Calculated properties

At the DFT (r2SCAN) level, the (100) face of cubic In2Ge2O7 (remark: may be polar) shows a specific surface energy of 2.77 J m⁻².